DFT results

Crystal  Symmetry  Case  Theory  Remark  Result
KTlI₂  R-3m, #166  (11-20) slab, film thickness 7.4 Å  DFT-PBEsol  -  computed smallest direct gap 2.433 eV
Y₂Pt₃AlGe₄  P-4m2, #115  Si-for-Ge substitution (site 3 of 3), 1-in-16 replacement  DFT-PBEsol  -  substitution energy E_sub -0.44 eV
delafossite AgGaO₂  R-3m, #166  Te-for-Ga substitution, 1-in-13 replacement  PBEsol+D3(BJ)  doubtful: it includes the strain energy of another functional's geometry  substitution energy E_sub 4.64 eV
GaO  Immm, #71  (0 1 0) slab, film thickness 4.0 Å  r2SCAN+D3(BJ)  -  surface formation energy 0.63 J/m²
Cd₂OS  I-42d, #122  (1 1 0) slab, film thickness 5.8 Å  DFT-HSE06  -  computed VBM–CBM gap 2.36 eV
Hf₄SiP  P4/mcc, #124  (1 0 1) slab, film thickness 4.0 Å  DFT-r2SCAN  -  mean nearest-neighbor separation 2.671 Å; z_max − z_min of the slab's atomic positions 2.646 Å; separation of the closest pair of atoms 2.599 Å
Ge₂SiC  R3m, #160  Ga-for-Si substitution (next to 3 C and 1 Si), 25% Ga-doped  GFN1-xTB (tight binding)  -  electronic density of states near the Fermi level (within about 0.4 eV) 0.179 states/eV per atom
ordered Mg₀.₂Hg₀.₄Zn₀.₄Te  R3m, #160  (11-20) slab, film thickness 8.9 Å  HISS  -  computed smallest direct gap 2.302 eV
ordered YSc₂PAs₁.₅Sb₀.₅  Cm, #8  -  DFT-PBEsol  -  electronic density of states near the Fermi level (within about 0.4 eV) 0.161 states/eV per atom; isotropic shear modulus μ (Hill approximation) 52.63 GPa; Young's modulus (Voigt–Reuss–Hill average) 131.3 GPa; highest zone-center phonon frequency of the computed cell 305.9 cm^-1; mixing energy relative to Sc₆P₂As₃Sb and Y₆P₂As₃Sb in the C2/m structure 26.98 meV per atom; Voigt-Reuss-Hill Poisson ratio ν_VRH 0.248
Bi2Sb2Se3Te3  -  neutral Sb-on-Te antisite (3-fold site) in a sheet, 20-atom cell  DFT-r2SCAN  doubtful  EA 5.14 eV
IrGaGe₂  Cmcm, #63  -  HSEsol  -  electronic density of states near the Fermi level (within about 0.2 eV) 0.163 states/eV per atom
Ti₄N  Cmmm, #65  neutral Ti vacancy (15-fold site), Ti-rich environment, 30 atoms per supercell  DFT-PBEsol  -  defect formation energy 4.03 eV